According to LDA (VWN), VCrS<sub>4</sub> [P-6m2] (+0.75% isotropic strain within the (0001) plane) has a net moment of 0.00 μB per atom.
At the r²SCAN+rVV10 level, Sn<sub>2</sub>Au<sub>3</sub>Co<sub>3</sub> [R-3m] shows a net moment of 0.56 μB per atom.